Calculated properties

Task: estimate the r2SCAN meta-GGA result for Na₃RhF₆ (space group No. 14).
Answer: total magnetic moment per atom 0.00 μB/atom

Task: estimate the r2SCAN result for Mg-doped cubic AlN (10^15 cm⁻³) grown at 1100 °C with an anion share of 1.
Answer: E_F (T = 300 K) 0.342 eV and supersaturation Δμ -1.68 eV